In1 La1 N3 Sc1 in P2/m
functional: MACE-MPA-0 (machine-learned potential)
lowest Γ-point phonon frequency excluding acoustic modes (imaginary reported as negative): -232.4 cm⁻¹

Hg1 Pb6 Se3 Te4 in R3m
functional: r²SCAN
mean atomic volume: 41.5 Å3/atom

F1 H1 Lu2 O2 in R3m
functional: HSE06
ρ: 9.079 g/cm3
mean nearest-neighbour (NN) spacing: 2.252 Å
H–neighbour distance averaged over the 10 closest atoms: 2.492 Å
F–neighbour distance averaged over the 10 closest atoms: 2.506 Å

Al1 B1 in R3̄m
functional: r²SCAN
ρ: 2.975 g/cm3
mean nearest-neighbour (NN) spacing: 2.049 Å
cell parameter a: 2.991 Å
lattice parameter c: 16.34 Å
Al-site bond length averaged over the 6 nearest neighbours: 2.390 Å

Au2 Cu1 Sb1 Se4 in I4̄2m, at 1 gigapascals
functional: HSE06
computed energy gap: 0.00 eV

Ba2CdIn in Fm-3m
functional: HSE06
lowest Γ-point phonon frequency excluding acoustic modes (imaginary reported as negative): 48.01 cm⁻¹

Cu3 Mg2 Sc1 in P4/mmm
functional: vdW-DF-cx
DOS within ~0.2 eV of EF: 0.460 states/eV per atom

SrGaB2O6 in R-3
functional: r²SCAN
lowest Γ-point phonon frequency excluding acoustic modes (imaginary reported as negative): 125.7 cm⁻¹